formula	space group	functional	calculated smallest direct gap [eV]
lithium sulfide	Pn-3m, No. 224	HSE06+D4	4.181
InGaSeS	P3m1, No. 156	GW (G0W0 from PBE)	1.353